Calculations on AgMnIrO$_{6}$ (space group P-31c, trigonal) with DFT (r2SCAN) yield a volume dependence of the magnetic moment, ∂ln m/∂ln V of 0.52 and a modulus of hydrostatic compression of 91.3 GPa.